Within DFT (LDA), an ultrathin sheet of ZrTi$_{2}$Sn$_{2}$S$_{10}$ [C2/m, no. 12] (number of layers: 2) is found to have an ionization potential of 6.55 eV.
Within DFT (LDA), the (11-20) surface of KTlO2 [R-3m] (3.4 Å film) is found to have an ionization potential of 4.80 eV.
Within DFT-HSE06, a (10-11)-oriented surface of Ru$_{2}$IrO$_{6}$ [P-3m1, no. 164] (11.2 Å thick) is found to have an ionization potential of 6.64 eV.
Within r2SCAN+D4, a (010)-oriented surface of MgCdSSe [Pmc2$_{1}$, no. 26] (7.2 Å thick) is found to have an ionization potential of 6.39 eV.
The (100) surface of In2AlN3 [I-4m2] (6.7 Å film) was studied in DFT-PBEsol, where its ionization potential equals 5.33 eV.
The (100) surface of B5As3Sb2 [C2] (15.7 Å film) was studied in HISS, where its ionization potential equals 5.96 eV.
Bromine replacing iodine (site 2 of 2) in a sheet of Bi$_{2}$SSeI$_{2}$ (1/12 substitution) was studied in DFT-HSE06 (remark: doubtful), where its ionization potential equals 6.62 eV.
A (001)-oriented surface of NaMgSb [P4/nmm, no. 129] (7.6 Å thick) was studied in DFT-PBEsol, where its ionization potential equals 3.19 eV.